Task: estimate the optB88-vdW//rev-vdW-DF2 result for Ti(HCl)CpNCl adsorbed on N/Ti-terminated TiN(100) (remark: the same calculation in rev-vdW-DF2 missed its lab check; some starts fell apart, so it may be short-lived).
Answer: formation energy referenced to solid Ti and gas-phase CH₄, HCl, NH₃ and H₂ 2.19 eV

Q: What does DFT-r2SCAN give for an O vacancy near the interface of SiO₂ on a Si₀.₇₅Ge₀.₂₅(110) layer strained to the Si lattice (3.4 Å into the amorphous SiO2 from interface 2, at a site bonded to 2 Si, Fermi level at the VBM of Si0.75Ge0.25, against O2 molecules) (remark: one site in one model; probably a metastable form; not checked against measurements)?
A: The formation energy of the +1 charge state is 6.91 eV.

Task: estimate the RPBE//rev-vdW-DF2 result for CH on a NiSi(010) surface terminated by both Ni and Si atoms (indexed with b < a < c) (remark: the same calculation in rev-vdW-DF2 missed its lab check).
Answer: E_f (vs. CH₄(g), H₂(g)) 1.23 eV

Q: What does rev-vdW-DF2 give for CH3CHC adsorbed on Al-terminated Al3Ta(110) (remark: this method missed its lab check)?
A: The E_f (vs. CH₄(g), H₂(g)) is 2.96 eV.